Simulation summary

- orthorhombic Cs2Te3 (Immm, orthorhombic), neutral vacancy on the Cs sublattice (VCs), 35-atom supercell, Cs-rich conditions: DFT-PBEsol defect formation energy 2.5 eV